Simulation summary

[PET-MAD-S 1.6 (machine-learned potential)] IrTiGe (Pnma, #62): formation enthalpy = -0.78 eV atom⁻¹
[HSE06] Al3Rh2Ru (P4/mmm, #123), point defect In_Al (8-fold site), site fraction 1/12: density of states within about 0.4 eV of the Fermi energy = 0.190 states/eV per atom
[HSE06] Al2AsBi (I-42d), (110) surface, 6.4 Å film: theoretical lowest direct bandgap = 0.529 eV
[MS-PBEl] Ge3Si2 (I-4m2), Bi substituting for Si (site 1 of 2), 1 in 20 (remark: doubtful: it includes the strain energy of another functional's geometry): substitution energy = 1.52 eV
[HSE06] Bi2Zn2Ba (I4/mmm, #139), neutral point defect V_Ba, 25-atom supercell, elemental reference states (remark: doubtful: it includes the strain energy of another functional's geometry): ΔEf = 3.17 eV
[PBEsol] Al3Ga3InN7 (Cm, #8): orientationally averaged effective hole mass (harmonic average) = 0.710 m0, mixing energy relative to In4Al3N7 and Ga4Al3N7 in the Imm2 structure = 12.32 meV per atom
[PBEsol] PbY2Te4 (P-1, #2), neutral point defect H_i, 35-atom supercell, elemental reference states (remark: doubtful): ΔEf = 1.02 eV
[PBEsol] Cu3Au2Pd3 (Pmmm, #47), point defect Ni_Pd (site 2 of 3), site fraction 1/12: substitution energy = 0.54 eV
[r2SCAN] Cr3MnO8 (Cm): net magnetization = 0.75 μB/atom
[PBEsol] Ru2CoCu4Al (R3m), Mn substituting for Ru (next to 3 Al, 1 Co, 7 Cu and 3 Ru), 1 in 8: density of states within about 0.4 eV of the Fermi energy = 0.745 states/eV per atom, near-EF spin polarization = -15.29 %, total magnetic moment per cell = 12.06 μB, largest local magnetic moment (spin contribution) = 3.101 μB
[r2SCAN] TaTi2Si6 (C222, #21), point defect Hf_Ta, site fraction 1/4: unit cell dimension a = 4.757 Å, b-axis length = 8.202 Å, unit-cell edge length c = 6.579 Å, average nearest-neighbor distance at the 10-coordinate dopant site = 2.719 Å, lattice volume change on a per-atom basis = 1.007 %
[r2SCAN] LaHf2Ir2 (I4/mmm), (100) surface, 8.9 Å film: density of states within about 0.2 eV of the Fermi energy = 1.175 states/eV per atom